DFT results

According to PET-OMat-S (machine-learned potential), Fe<sub>7</sub>ZrHf (Cm, monoclinic) (m/n superlattice, m = 1, n = 1) has a formation energy per atom of -0.2 eV per atom.

At the HSE level, PtPdV (Pmmm, orthorhombic) (m/n superlattice, m = 1, n = 1) shows a formation energy per atom of -0.5 eV per atom.

At the MS-PBEl level, Rh<sub>2</sub>W (Cmcm, orthorhombic) (remark: doubtful: it includes the strain energy of another functional's geometry) shows a formation energy per atom of -0.3 eV per atom.

At the optB86b-vdW level, HfScNb2 (Cmm2) (remark: doubtful: it includes the strain energy of another functional's geometry) shows a formation energy per atom of 0.1 eV per atom.